Simulation summary

WIr2Ga (P4/mmm) by r2SCAN => average DOS within approximately ±0.2 eV of the Fermi level 0.338 states/eV per atom, mean magnitude of the group velocity on the Fermi surface 6.997 10⁵ m/s
Ta2WPt (Ama2) by EAM (force field) => bulk modulus B_0 218 GPa
ScV4Ru5 (P4/mmm), (110)-oriented surface, 4.2 Å thick film by HSE06 => calculated band gap 0.00 eV
Hf4S4SeTe3 (P3m1), oxygen-on-sulfur substitution (site 2 of 4), substitution level 1/12 by rVV10 => ΔE_sub -2.07 eV
Cu6Zn (R-3), (10-11)-oriented surface, 8.5 Å thick film by r2SCAN => average nearest-neighbor distance 2.452 Å, height difference between the highest and lowest nuclei in the film 7.576 Å, minimum interatomic distance 2.396 Å
Sc2HfZr5N8 (I4/mmm) by rev-vdW-DF2 (remark: doubtful: it includes the strain energy of another functional's geometry) => energy relative to the composition-weighted average of ScZr3N4 and ScHf3N4 in their Pm-3m forms -1.872 meV/atom
RbMnVCl6 (P312), (11-20)-oriented surface, 6.3 Å thick film by PBEsol => IP 5.47 eV
SrMg4AgZn2 (R-3m), neutral magnesium interstitial, 32-atom simulation cell, with respect to the elemental phases by r2SCAN (remark: doubtful) => E_form 0.58 eV
Ta2O5 (Pmmn), Cr substituting for Ta, 25% Cr by PBEsol (remark: doubtful: differences from other cells or methods may come from unequal k-meshes, smearings or other settings) => maximum local spin moment 0.795 μ_B
Y6ZnGeN8 (P-42m), silicon-on-germanium substitution, substitution level 1/4 by r2SCAN+D3(BJ) (remark: doubtful: it includes the strain energy of another functional's geometry) => ΔE_sub -1.99 eV
MgPd7Sb2As2 (C2/m), Pb substituting for As, 1 in 8 by TM (remark: doubtful: it includes the strain energy of another functional's geometry) => ΔE_sub 0.87 eV
MnSi2 (I4/mmm), (001) surface, 7.3 Å film by LDA => average DOS within approximately ±0.2 eV of the Fermi level 0.915 states/eV per atom, maximum local spin moment 0.000 μ_B
CaCu2Si (R-3m), (10-10)-oriented surface, 4.7 Å thick film by r2SCAN => average nearest-neighbor distance 2.482 Å, height difference between the highest and lowest nuclei in the film 3.536 Å, minimum interatomic distance 2.270 Å
Ta3Ru (Fm-3m), iron-on-ruthenium substitution, substitution level 1/8 by PBEsol => ΔE_sub 0.87 eV
2H-SnS2 (P-3m1), tungsten-on-tin substitution, substitution level 1/9 by HSE06 => calculated largest energy gap near the Fermi level 0.788 eV, calculated electronic gap between occupied and empty levels 0.788 eV, net spin magnetic moment per cell 2 μ_B, maximum local spin moment 1.320 μ_B [experiment: SnS2 (P-3m1): band gap 2.22 eV (single crystal, n-type, grown by chlorine vapor transport)]
Sn2Mo2S5Se3 (Cm) by TM => calculated E_g^dir 0.505 eV